Simulation summary

Within PBEsol, orthorhombic MgCu2SiTe2S2 (Pmn21) is found to have a calculated energy gap of 0.6 eV.